Calculated properties

PET-OMAD-S (machine-learned potential) gives Cu2CdGeS3Se (space group Cm) a polycrystalline shear modulus in the Voigt-Reuss-Hill approximation of 25.92 GPa, a Young's modulus E in the Hill approximation of 69.53 GPa, a Poisson's ratio (Voigt–Reuss–Hill average) of 0.341, a polycrystalline longitudinal elastic wave velocity vl of 4.622 km s⁻¹, a polycrystalline transverse sound velocity of 2.269 km s⁻¹ and a θD^el of 279.1 K. r²SCAN predicts that yttrium molybdenum carbide (Y₃MoC₃) (space group Cmcm) has a formation energy of -0.52 eV/atom. r²SCAN predicts that a Ga dopant on a Ni site in magnesium nickel oxide (Mg₄NiO₅) (space group C2/m) (on 1 of 5 sublattice sites) has an a of 9.860 Å, a lattice constant b of 2.982 Å, a lattice constant c of 7.274 Å, a mean distance between the dopant and its 6 nearest neighbours of 2.027 Å and a change in cell volume per atom of 0.591 %. PET-OMat-S (machine-learned potential) predicts that intermetallic V₄Fe₅Al (space group P4/mmm) has an atomic volume of 11.8 Å³ per atom. GGA-PBEsol predicts that a Fe dopant on a Zn site in magnesium cadmium zinc selenide (MgCdZnSe₃) (space group Imm2) (on 1 of 5 sublattice sites) has a net spin magnetisation per cell of 4 μ_B and a maximum site-projected spin moment of 3.233 μ_B. r²SCAN gives a Mn dopant on a Cu site in chalcopyrite CuGaTe₂ (space group I4̄2d) (on 1 of 8 sublattice sites) a net spin magnetisation per cell of 4.074 μ_B and a maximum site-projected spin moment of 4.241 μ_B. rigid-ion Morse (force field) predicts that the (001) facet of barium magnesium oxide (BaMgO₂) (space group Pnma) (18.0 Å thick layer) has a specific surface energy of 1.06 J/m2. GGA-PBEsol gives Ga₅N₃As₂ (space group C2) an atomic volume of 15.1 Å³ per atom. SCAN+rVV10 predicts that a Sn dopant on an In site (site 1 of 5) in In₅AlAs₂Sb₄ (space group Pm) (on 1 of 10 sublattice sites) (remark: doubtful: it includes the strain energy of another functional's geometry) has a ΔE_sub of 0.83 eV. r2SCAN+SOC gives the intermetallic Pd₅Au₄Bi (110) surface (space group P4/mmm) (9.5 Å thick layer) an E_vac − EF of 4.93 eV. DFT-LDA predicts that Cs₂AgPbBr₃Cl₃ (space group Fmm2) has a formation energy of -1.48 eV/atom. GGA-PBEsol predicts that the intermetallic Sr₂PdIn₂Sn₄ (101) surface (space group I4/mmm) (5.7 Å thick layer) has an electronic DOS in a window of about ±0.2 eV centered on the Fermi energy of 0.351 states/eV per atom. r²SCAN predicts that an In dopant on a Si site in CrB-type YSi (space group Cmcm) (on 1 of 16 sublattice sites) has an a of 4.304 Å, a lattice constant b of 10.63 Å, a lattice constant c of 3.871 Å, a mean distance between the dopant and its 2 nearest neighbours of 2.665 Å and a change in cell volume per atom of 1.859 %. HISS gives the intermetallic NbCuAl (100) surface (space group I4mm) (7.2 Å thick layer) a calculated band gap of 0.00 eV. GGA-PBEsol gives the (100) facet of palladium platinum germanide (PdPtGe) (space group P4/nmm) (5.7 Å thick layer) a specific surface energy of 1.50 J/m2. r²SCAN gives Ag substituting for Cu (site 3 of 5) in Pt7Cu5 (space group P4mm) (10% Ag) an a of 2.762 Å, a lattice constant c of 22.00 Å, a mean distance between the dopant and its 12 nearest neighbours of 2.768 Å and a change in cell volume per atom of 1.757 %. MS0 gives intermetallic Nb₇ReRh₈ (space group I4/mmm) (intermediate pair) an electronic DOS in a window of about ±0.4 eV centered on the Fermi energy of 0.709 states/eV per atom. r²SCAN predicts that the BaMoSbO₆ (112̄0) surface (space group P312) (8.1 Å thick layer) has an E_vac − EF of 7.14 eV. HSE gives neutral Ga on the As site (site 1 of 6) in Ga₆AlAs₆Sb (space group R3m) (42-atom host supercell, chemical potentials taken from the elemental phases) (remark: doubtful: it includes the strain energy of another functional's geometry) an energy of formation of 2.31 eV. r²SCAN gives CdBiS2Cl (space group C2/m) a directional harmonic mean hole mass ⟨1/mh*⟩⁻¹ of 0.932 m_e. vdW-DF2 predicts that the Hg₃SeTe₂ (010) surface (space group Imm2) (6.8 Å thick layer) has a CBM depth below vacuum of 4.75 eV. HSE predicts that ScInCr2O8 (space group P-3m1) has a theoretical density of 3.241 g/cm³, an average nearest-neighbor distance of 1.772 Å, an a of 5.568 Å, a lattice constant c of 7.476 Å and an average distance from Cr to its 4 nearest neighbors of 1.629 Å. SOGGA gives the (101̄0) facet of titanium iridium germanide (Ti₃Ir₂Ge₃) (space group P6̄2m) (6.1 Å thick layer) an electronic DOS in a window of about ±0.2 eV centered on the Fermi energy of 0.820 states/eV per atom. optB88-vdW gives intermetallic Hf₄Ir₃Cu (space group I4/mmm) a formation energy of -0.84 eV/atom. PBEsol+DMFT gives intermetallic Ta₂CrMn₃ (space group R3̄m) a largest local d moment surviving at long times in the paramagnet of 0.884 μ_B and a largest equal-time local magnetic moment of any d shell of 2.200 μ_B. evGW@r2SCAN gives a Mo dopant on a Si site in Ba₃SiO₅ (space group I4/mcm) (on 1 of 4 sublattice sites) a calculated HOMO-LUMO energy gap ΔEHL of 2.339 eV. r²SCAN predicts that the LaPtBN (100) surface (space group P4/nmm) (5.7 Å thick layer) has an E_vac − EF of 2.92 eV. r²SCAN gives the neutral As vacancy (site 2 of 5) in ordered In₀.₂Ga₀.₈As (space group Cm) (30-atom host supercell, chemical potentials taken from the elemental phases) (remark: doubtful) an energy of formation of 3.60 eV. DFT-LDA gives a neutral Se vacancy (site 4 of 4) in Mg2Pb5Se7 (space group P-1) (28-atom cell, from the pure elements) (remark: doubtful: it includes the strain energy of another functional's geometry) an energy of formation of 2.73 eV. HSE predicts that a Fe dopant on a Ti site in intermetallic Ti₂Ag (space group I4/mmm) (on 1 of 18 sublattice sites) has a ΔE_sub of 0.72 eV. GGA-PBEsol gives an Y dopant on a Ba site in rhombohedral BaBiO₃ (on 1 of 6 sublattice sites) an electronic DOS in a window of about ±0.4 eV centered on the Fermi energy of 0.119 states/eV per atom. GGA-PBEsol predicts that calcium uranium oxide (Ca₃UO₆) (space group R3̄) has a calculated maximum gap around the Fermi energy of 2.315 eV and a calculated HOMO-LUMO energy gap ΔEHL of 2.315 eV.